{"formula": "intermetallic Mg2Y3Sc", "sg": "P4/mmm, #123", "xc": "HSE", "calculated electronic band gap [eV]": 0.00}
{"formula": "In3Ga2As4P", "sg": "Cm, #8", "xc": "HSE", "calculated electronic band gap [eV]": 0.73}
{"formula": "Li2TlAsBr6", "sg": "R-3, #148", "xc": "evGW0@PBEsol", "calculated electronic band gap [eV]": 3.86}
{"formula": "yttrium gold oxide Y2AuO2", "sg": "I4/mmm, #139", "xc": "optB88-vdW", "calculated electronic band gap [eV]": 0.00}